r2SCAN+rVV10 predicts that Ba₃IrO₆ in P2₁/c has a shear modulus of 23 GPa and a Young's modulus of 64 GPa.
r2SCAN meta-GGA gives Fe₃Ga₂Al in Imma a shear modulus of 62 GPa and a Young's modulus of 162 GPa.
r2SCAN meta-GGA predicts that HfBeGe in P63/mmc has a shear modulus of 112 GPa and a Young's modulus of 268 GPa.
r2SCAN meta-GGA gives AgMg₂AlTe₄ in I-4 a shear modulus of 15 GPa and a Young's modulus of 40 GPa.